Compound & Symmetry & Case & Functional & Result \\
\hline
PtAg3 & Pm-3m & - & rSCAN & N(E) within ~0.2 eV of E$_F$ 0.295 states/eV per atom; Fermi-surface average of v$_F$ 9.739 10⁵ m/s \\
orthorhombic Zr$_2$CN & Pmma & - & LDA & N(E) within ~0.2 eV of E$_F$ 0.393 states/eV per atom \\
hexagonal magnesium silicide (Mg$_2$Si) & P$\bar{6}$2m & - & HSE06 & N(E) within ~0.2 eV of E$_F$ 0.173 states/eV per atom \\
tetragonal TaV$_5$Rh$_2$ & P$\bar{4}$m2 & - & HSE03+SOC & N(E) within ~0.2 eV of E$_F$ 0.482 states/eV per atom \\
rhombohedral SrPtZn$_2$ & R$\bar{3}$m & - & r²SCAN & N(E) within ~0.2 eV of E$_F$ 0.462 states/eV per atom; Fermi-surface average of v$_F$ 6.112 10⁵ m/s; direction-averaged ω$_p$ 5.358 eV; Drude ħω_p (ab-plane component) 6.295 eV; Drude plasma energy ħω_p along the c axis 2.622 eV; orientationally averaged ρλ figure of merit 14.05 10⁻¹⁶ Ω m² \\
trigonal Pt$_3$SeS$_3$Te$_2$ & P3m1 & (0001)-plane biaxial strain: +2.4% & MS-PBEl & N(E) within ~0.2 eV of E$_F$ 0.386 states/eV per atom \\
cubic PtIrSi & F$\bar{4}$3m & - & MS-PBEl & N(E) within ~0.2 eV of E$_F$ 0.286 states/eV per atom; Fermi-surface average of v$_F$ 10.83 10⁵ m/s \\
rhombohedral vanadium diboride (VB$_2$) & R$\bar{3}$m & - & BEEF-vdW & N(E) within ~0.2 eV of E$_F$ 0.207 states/eV per atom \\
RuCu & I41/amd & - & r²SCAN & N(E) within ~0.2 eV of E$_F$ 0.976 states/eV per atom; Fermi-surface average of v$_F$ 3.356 10⁵ m/s; direction-averaged ω$_p$ 5.334 eV; Drude ħω_p (ab-plane component) 5.653 eV; Drude plasma energy ħω_p along the c axis 4.630 eV; orientationally averaged ρλ figure of merit 6.689 10⁻¹⁶ Ω m² \\
monoclinic Ag$_2$Cu$_3$Al$_2$ & C2/m & -1% [001] uniaxial strain & PBEsol & N(E) within ~0.2 eV of E$_F$ 0.265 states/eV per atom; E(ε) − E(0) 0.204 meV per atom; axial stress under uniaxial loading (tensile positive) -0.440 GPa \\
Ta4CP2N & P-3m1 & on the lattice of V4CP2N & rev-vdW-DF2 & N(E) within ~0.2 eV of E$_F$ 0.391 states/eV per atom \\
cubic Ti$_3$ZnN & Pm$\bar{3}$m & - & r²SCAN & N(E) within ~0.2 eV of E$_F$ 0.627 states/eV per atom; direction-averaged ω$_p$ 3.135 eV; orientationally averaged ρλ figure of merit 14.86 10⁻¹⁶ Ω m² \\
hexagonal titanium monoselenide (TiSe) & P$\bar{6}$m2 & - & HSE12 & N(E) within ~0.2 eV of E$_F$ 0.094 states/eV per atom \\
orthorhombic Zr$_3$C & Immm & in the unit cell of Ti$_3$C & r²SCAN & N(E) within ~0.2 eV of E$_F$ 0.774 states/eV per atom; Fermi-surface average of v$_F$ 3.799 10⁵ m/s; direction-averaged ω$_p$ 5.122 eV; orientationally averaged ρλ figure of merit 9.213 10⁻¹⁶ Ω m² \\
hexagonal SrAuSb & P$\bar{6}$m2 & -0.8% [11$\bar{2}$0] uniaxial strain & PBEsol+D3(BJ) & N(E) within ~0.2 eV of E$_F$ 0.206 states/eV per atom \\
FeAgNi & I4mm & on the lattice of FeRhNi & LDA (VWN) & N(E) within ~0.2 eV of E$_F$ 0.905 states/eV per atom; Fermi-surface average of v$_F$ 3.125 10⁵ m/s; spin polarization ratio near the Fermi energy -61.81 %; highest spin magnetic moment among all atomic sites 2.446 μ_B \\
niobium metal (Nb) & - & -0.75% [001] uniaxial strain & HSE03+SOC & N(E) within ~0.2 eV of E$_F$ 1.338 states/eV per atom; Fermi-surface average of v$_F$ 6.291 10⁵ m/s \\
rhombohedral CuPtF$_6$ & R$\bar{3}$ & -2% [0001] uniaxial strain & r²SCAN & N(E) within ~0.2 eV of E$_F$ 0.648 states/eV per atom; spin polarization ratio near the Fermi energy -100 %; highest spin magnetic moment among all atomic sites 0.795 μ_B; E(ε) − E(0) 0.841 meV per atom; axial stress under uniaxial loading (tensile positive) -1.051 GPa \\
B2 YAg & - & - & r2SCAN+D3(BJ) & N(E) within ~0.2 eV of E$_F$ 0.575 states/eV per atom; Fermi-surface average of v$_F$ 6.231 10⁵ m/s; direction-averaged ω$_p$ 5.148 eV; orientationally averaged ρλ figure of merit 12.41 10⁻¹⁶ Ω m² \\
orthorhombic Ta$_2$AlCo$_5$ & C222 & +2.4% [100] uniaxial strain & PBEsol+SOC & N(E) within ~0.2 eV of E$_F$ 0.972 states/eV per atom; highest spin magnetic moment among all atomic sites 0.982 μ_B; magnitude of the largest atomic orbital magnetic moment 0.067 μ_B \\
LiRh2Ge & Fm-3m & on the lattice of LiCu2Ge & WC & N(E) within ~0.2 eV of E$_F$ 0.254 states/eV per atom; Fermi-surface average of v$_F$ 8.473 10⁵ m/s \\
monoclinic ZrMoSi$_2$ & P2$_1$/m & - & HSE06 & N(E) within ~0.2 eV of E$_F$ 0.226 states/eV per atom \\
Heusler HfNi2Al & Fm-3m & - & r²SCAN & N(E) within ~0.2 eV of E$_F$ 0.679 states/eV per atom; Fermi-surface average of v$_F$ 3.946 10⁵ m/s; direction-averaged ω$_p$ 4.730 eV; orientationally averaged ρλ figure of merit 9.667 10⁻¹⁶ Ω m² \\
tetragonal AgRu$_7$ & P4/mmm & - & r²SCAN & N(E) within ~0.2 eV of E$_F$ 0.990 states/eV per atom \\